Calculated properties

AgZnInSe₃ [#8] was studied in PET-OMat-S (machine-learned potential), where its lowest ω_opt(Γ) (< 0 if imaginary) equals 31.70 cm-1, its average lattice thermal conductivity at 300 K equals 1.894 W/m·K and its κl,avg (300 K, no isotope scattering) equals 1.904 W/m·K.
MgPd2Al [Fm-3m] was studied in DFT (r2SCAN), where its density of states within about 0.2 eV of the Fermi energy equals 0.357 states/eV per atom, its Fermi velocity averaged over the Fermi surface equals 9.772 10⁵ m/s, its directionally averaged bare plasma frequency equals 8.218 eV and its direction-averaged ρλ equals 7.749 10⁻¹⁶ Ω m².
BaSrAg₂P₂ [#164] (-2.4% (0001) biaxial strain) was studied in PET-MAD-S 1.6 (machine-learned potential), where its lowest ω_opt(Γ) (< 0 if imaginary) equals 78.39 cm-1.
Within PET-OMAD-S (machine-learned potential), NaMg2InS4 [I-42m] is found to have a GH of 13.18 GPa, an isotropic Young's modulus in the Voigt–Reuss–Hill (VRH) scheme of 36.14 GPa, an elastic stiffness coefficient c11 of 61.41 GPa, an elastic stiffness coefficient c12 of 40.31 GPa, an elastic stiffness coefficient c13 of 41.85 GPa and an elastic stiffness coefficient c33 of 50.94 GPa.